| crystal | case | theory | remark | result |
|---|---|---|---|---|
| α-cristobalite SiO2(101) with 4.9 single silanols per nm² | etch step (*NH)2(*O)SiF + HCl(g) → (*NH)2SiClF + *OH (HCl breaking the Si-O back bond; NH in place of two of the site's O neighbours), 1.63 nm² cell | r2SCAN+rVV10 | so low a frequency is only rough | lower bound on the transition state's imaginary frequency 177 cm-1 |
| AlH(acac) adsorbed on Ir(111) | acac: acetylacetonate | rev-vdW-DF2 | this method missed its lab check | formation energy (against Al(s), CH4(g), H2O(g) and H2(g)) 0.89 eV |